| Formula | Space group | Case | Functional | Lowest optical phonon at the zone centre (negative if imaginary) [cm⁻¹] |
|---|---|---|---|---|
| Ga$_5$As$_4$Sb | R3m | - | r²SCAN | 40.61 |
| B$_7$P$_2$Bi$_3$Sb$_2$ | R3m | external pressure of 2.5 GPa | GGA-PBEsol | 41.00 |